Calculated properties

When hexagonal B2V (+1.5% strain along [11-20], no Poisson relaxation) is calculated with PBEsol, the N(E) within ~0.2 eV of E_F is 0.396 states/eV per atom, the average electron speed at the Fermi level is 4.978 10⁵ m/s, the Drude ħω_p (rms average over x, y and z) is 6.114 eV, the directionally averaged resistivity–mean free path product is 7.127 10⁻¹⁶ Ω m², the strain energy is 3.691 meV per atom and the axial stress under uniaxial loading (tensile positive) is 10.14 GPa.
We ran optB88-vdW on hexagonal close-packed Re (external pressure of 7.5 GPa) and found that its N(E) within ~0.2 eV of E_F is 0.805 states/eV per atom, its Drude ħω_p (rms average over x, y and z) is 7.758 eV, its basal-plane Drude plasma energy ħω_p is 7.141 eV, its ω_p ∥ c is 8.864 eV, its directionally averaged resistivity–mean free path product is 5.753 10⁻¹⁶ Ω m² and its product of resistivity and electron mean free path in the ab plane is 6.754 10⁻¹⁶ Ω m².
We ran PBEsol on hexagonal MoN2Ta [P-6m2] and found that its N(E) within ~0.2 eV of E_F is 0.370 states/eV per atom, its shear modulus (VRH average) is 239.8 GPa, its Young's modulus (Voigt–Reuss–Hill average) is 590.1 GPa, its elastic constant C11 is 598.8 GPa, its elastic constant C12 is 236.5 GPa and its elastic constant C13 is 198.3 GPa.
When Cr3Si-type CoV3 (at the lattice parameters of V3Ir) is calculated with r2SCAN (remark: doubtful), the N(E) within ~0.2 eV of E_F is 0.725 states/eV per atom and the spin polarization around the Fermi energy is 21.48 %.